First-principles data

## Ru(0001) with adsorbed AlH2(N(CH3)3)
RPBE//rev-vdW-DF2 results
remark: the same calculation in rev-vdW-DF2 missed its lab check
formation energy relative to Al(s), CH4(g), NH3(g) and H2(g): 0.79 eV